[DD-PBE0 on HSE06 geometries] Si, iron at a substitutional site, charge +1, spin 3/2, about Cs symmetry, nucleus: Si with 4 Si at 2.32 to 2.36 Å, 3.95 Å from the atom with the most spin, mean of 2 alike (remark: not fully relaxed; may be spin-contaminated; not a gapped ground state in this method; sensitive to the k-mesh): Voronoi atomic spin population ρ = 0.018 electrons